DFT results

RP-structured Ba3Ti2O7 ((001) film at -2% biaxial strain, space group I4/mmm, the ideal Ruddlesden-Popper cell's axes a ≤ b, single domain at 0 K and fixed strain) was studied in r²SCAN+rVV10 with PBEsol's Born charges and ε∞ (remark: this method missed its lab check), where its mean static permittivity equals 206, its static permittivity normal to the film equals 34.9, its static permittivity along a equals 291, its static permittivity along b equals 291 and its static permittivity along c equals 34.9.
Within dielectric-dependent range-separated hybrid r²SCAN, S on Mo's site in free-standing monolayer MoSSe (Janus 2H) (remark: an unsure charge correction; such values missed their lab check) is found to have a transition level above valence band (-1/-2) of 2.78 eV, a transition level below conduction band (-1/-2) of -0.19 eV and a transition level relative to the vacuum level (-1/-2) of -3.56 eV.
The (100) surface of TiSi2 (space group Fddd) (axes: 4.8 × 8.3 × 8.5 Å) was studied in RPBE//rev-vdW-DF2 (remark: not checked against measurements), where its surface energy equals 1.92 J/m².
The reaction P=O + H2O → P(OH)-OH of one molecule with one P=O bond in phosphosilicate glass with one P to eight Si (modelled as Si32P4O74) (at one 1.45 Å bond picked as typical, with the attacked P bonded to O at 1.45, O at 1.57, O at 1.57 and O at 1.58 Å, and the double bond's O to 1 P, in the product) was studied in r²SCAN+rVV10 (remark: the glass is a bond-switching model), where its distance from the attacked P to the double bond's O equals 1.68 Å, its distance from the attacked P to the molecule's O equals 1.60 Å, its distance from the molecule's O to the transferred H equals 3.10 Å and its distance from the double bond's O to the transferred H equals 0.96 Å.
Zn on Si's site next to interstitial Fe in diamond cubic Si (space group Fd-3m) (charge -1, spin 3/2, about C3v symmetry, nucleus: Fe with 1 Zn at 2.46 Å and 9 Si at 2.46 to 2.81 Å, part of the defect and with the most spin) was studied in DD-PBE0 on HSE06 geometries (remark: transition-metal guests' couplings missed their lab check; the orbital term is left out, and may be large), where its isotropic ⁵⁷Fe hyperfine coupling a equals -11.9 MHz and its axial ⁵⁷Fe hyperfine coupling b (A∥ = a + 2b) equals 3.50 MHz.
The reaction Mo(CO)6 → Mo(CO)5* + CO at a full inhibitor layer of acetic acid (bound by AcOH + OH* → C2H3O2* + H2O; 3.4 per nm²) on amorphous SiO2 with 4.1×10¹⁴ OH/cm² (1.45 nm² cell, gas at 10 Pa) was studied in transition-state theory on r²SCAN+rVV10 (remark: not checked against measurements; one patch of a glass that a learned potential made; the slab has a lower form; with estimated vibrations), where its log10 of the prefactor of the reaction from the adsorbed state in s⁻¹ (250 °C) equals 12.5 and its log10 of the rate constant of the reaction from the adsorbed state in s⁻¹ (250 °C) equals -1.4.
Within DFT-HSE06, (H2)_i in amorphous In–Ga–Zn–O (In:Ga:Zn = 10:1:1) (Fermi level at the conduction band minimum, against H2 gas) (remark: a learned potential made the glass; not checked against measurements) is found to have a standard deviation over sites beside voids of the formation energy (charge 0, where H2 stays whole) of 0.16 eV.
the gas-phase ion-pair dissociation e⁻ + RuH3 → RuH2⁺ (rearranged) + H⁻ + e⁻ was studied in r²SCAN-D4//ωB97X-D3(BJ) (remark: not checked against measurements), where its thermochemical threshold energy at 0 K equals 9.63 eV.
the reaction of the F⁻ anion with SiH2F–GeH3 (model compound for SiGe) that cleaves the Si–Ge linkage in water (3 further explicit waters, etchant at 1 mol/L, associative path) was studied in LC-ωPBE-D3(BJ)/SMD//B3LYP-D4 (remark: this method missed its lab check; no saddle was found, so a constrained structure stands in for it; in ωB97M-V/SMD it lies below a neighboring minimum, so is no barrier from that side), where its Gibbs energy of the first transition state relative to the separated reactants (Si-F forms, 25 °C) equals 30.7 kJ/mol.
An O atom (bonded to 1 In and 2 Ga; to 2 In and 2 Ga without the defect; 3.16 Å from the defect) at an O vacancy (charge +2; the missing O was bonded to 3 In; nearest metals In at 2.3 Å, In at 2.5 Å, In at 2.7 Å, Ga at 3.3 Å and Ga at 3.9 Å) in non-crystalline In–Ga–Zn oxide with [In]:[Ga]:[Zn] = 1:2:1 was studied in DFT-r2SCAN (remark: such values missed their lab check; a learned potential made the glass), where its quadrupole coupling C_Q of ¹⁷O equals 3.31 MHz and its field-gradient asymmetry η equals 0.40.
Within r²SCAN with semicore states, an O atom (bonded to 1 In, 1 Ga and 1 Zn at 1.85 to 2.03 Å) in low-density amorphous InGaZnO4 (5.24 g/cm³) (defect-free, quenched sample 1) (remark: such values missed their lab check; a learned potential made the glass) is found to have a quadrupole coupling C_Q of ¹⁷O of 5.85 MHz.
SiMe3Cl adsorbed on bare MgO(100) (coverage 0.71 per nm², intact) was studied in HSE06-D3//r²SCAN+rVV10 (remark: not checked against measurements; at best metastable, as a reacted form is lower in r2SCAN+rVV10), where its adsorption energy (negative if bound) equals -0.74 eV.
Within r²SCAN+rVV10, La(iPrCp)3 adsorbed on bare Cu(111) (coverage 0.67 per nm², intact) is found to have a shortest bond from adsorbate C to surface Cu of 2.29 Å, a largest change in La-C bond length on adsorption of 0.146 Å, a largest change in C-C bond length on adsorption of 0.020 Å and a largest change in C-H bond length on adsorption of 0.016 Å.
Within r²SCAN + a Boltzmann size-effect model, CuS2 (copper disulfide) (space group Pnnm) ((001) top surface, current along [100], single crystal with fully diffuse surfaces) (remark: not checked against measurements; its bulk resistivity comes from a calculation that missed its lab check) is found to have a square-wire resistivity at 295 K (5 nm wide) of 33.7 μΩ cm, a square-wire resistivity at 295 K (10 nm wide) of 25.1 μΩ cm and a square-wire resistivity at 295 K (20 nm wide) of 20.8 μΩ cm.
Within ωB97M-V/SMD//B3LYP-D4, the aqueous cleavage of the Sn-O bond of Sn(OH)3-OGa(OH)2(H2O) (a cluster model of an oxide of In, Ga, Zn or Sn, such as IGZO or ITO) by acid hydrolysis with H3O⁺ (3 further explicit waters, etchant at 1 mol/L, hydrolysis) (remark: this method missed its lab check; the metal has fewer neighbors than in many solids, so may react far more easily than its film; the metal may hold too few waters; ωB97M-V's barriers on metals are below measured ones; forms with a further bridge, which can be much lower, were left out) is found to have a gas-phase electronic part of the Gibbs energy barrier at 25 °C of 54.5 kJ/mol, a continuum solvation part of the Gibbs energy barrier at 25 °C of -5.4 kJ/mol, a zero-point part of the Gibbs energy barrier at 25 °C of -5.3 kJ/mol, a thermal enthalpy part of the Gibbs energy barrier at 25 °C of -1.1 kJ/mol and an entropic (-TΔS) part of the Gibbs energy barrier at 25 °C of 0.9 kJ/mol.
Within ωB97M-V/SMD//B3LYP-D4, the second reaction intermediate (IM2) in the aqueous-phase Si–O scission of the SiO2 model cluster Si(OH)2F-OSi(OH)3 by H2SO4 (3 further explicit waters, etchant at 1 mol/L, its parts already together, associative path; at this point: adduct) is found to have a Si-O Wiberg bond order (bond to the leaving group) of 0.33, an intrinsic atomic orbital charge on the central Si of 1.94 e and an intrinsic atomic orbital charge on the leaving O of -0.85 e.